DFT results

compound	theory	remark	permeation barrier from the physisorbed state [eV]
one Ar atom on free-standing graphene with a four-atom hole (one C and its three neighbours)	HSE06-D3(BJ) on r²SCAN+rVV10 geometries	r2SCAN+rVV10 missed its lab check on the few such cases measured; assumes that the spin changes freely; partly strain, at r2SCAN+rVV10's lattice constant	5.02